First-principles data

Within DFT (PBEsol), Ti3Cu2In3 (P-62m) (+1.6% biaxial strain in the (0001) plane) is found to have a mean atomic volume of 17 Å3/atom.

Within DFT (PBEsol), YTi2Ir2 (I4/mmm) is found to have a mean atomic volume of 19 Å3/atom.

Within DFT-LDA, InSCl (R3m) is found to have a GH of 8.74 GPa, a Young's modulus (Voigt–Reuss–Hill average) of 23.92 GPa, a single-crystal elastic constant C11 of 67.25 GPa, a single-crystal elastic constant C12 of 22.23 GPa and a single-crystal elastic constant C13 of 16.01 GPa.

TiWCoCu (Pm) was studied in DFT (PBEsol), where its formation enthalpy equals 0.0 eV/atom.

LiAgIn2Se4 (Ama2) was studied in optB88-vdW (remark: doubtful: it includes the strain energy of another functional's geometry), where its energy relative to the ordered I-4 structure equals 43.03 meV/atom.

Within DFT (PBEsol), Li4FeN2 (Immm) is found to have a DOS within ~0.2 eV of EF of 0.446 states/eV per atom, a spin polarization near the Fermi level of 5.72 %, a largest atomic spin magnetic moment of 0.949 Bohr magnetons, an isotropic Poisson ratio (VRH) of 0.245, a speed of sound (longitudinal, polycrystalline) of 6.187 km/s and a transverse sound velocity vt of the polycrystalline aggregate of 3.593 km/s.

Within HSE06 hybrid DFT, CdRhF6 (R-3) is found to have a calculated band gap of 2.2 eV.

Within r2SCAN meta-GGA, SrIr2P2 (I4/mmm) (+3% uniaxial strain along [110], other dimensions held) is found to have a calculated band gap of 0.0 eV.

Cd4MnS4Se (I-4) (spins alternating (110) planes) was studied in HSE06 hybrid DFT, where its net magnetization equals 0.0 μB/atom.

HfRuGe (Pnma) (-1% biaxial strain in the (100) plane) was studied in DFT (PBEsol), where its DOS within ~0.4 eV of EF equals 0.478 states/eV per atom, its strain-induced change in total energy equals 4.002 meV/atom and its average in-plane stress (tensile positive) equals -3.828 GPa.

Y3Co2Zn (P4/mmm) was studied in GAM, where its DOS within ~0.2 eV of EF equals 0.870 states/eV per atom, its spin polarization near the Fermi level equals -15.86 % and its largest atomic spin magnetic moment equals 1.185 Bohr magnetons.

Within HSE06 hybrid DFT, PbCO3 (Pmmn) is found to have a calculated band gap of 4.9 eV. Experiment gives PbCO3 (Pnma) a band gap of 4.4 eV.